First-principles data

* La8AsP3S4 in R-3m: r2SCAN+rVV10 L* value 54, redness (a*) -10, color parameter b* -10, CIELAB chroma C* 14